Simulation summary

| crystal | symmetry | case | theory | ¹¹B Fermi contact term A$_{iso}$ [MHz] | axial part b of the boron-11 hyperfine tensor (where A∥ = a + 2b) [MHz] | ¹¹B quadrupolar coupling constant C$_{Q}$ [MHz] | N↑ − N↓ in the atom's Voronoi cell [electrons] |
|---|---|---|---|---|---|---|---|
| h-BN | P63/mmc | B on N's site next to B on N's site, at the measured lattice, charge -1, spin 1/2, about Cs symmetry, nucleus: B with 3 N at 1.45 to 1.47 Å, 3.1 Å from the atom with the most spin, mean of 2 alike | DD-PBE0 on HSE06 geometries | 0.66 | 0.82 | 3.66 | 0.013 |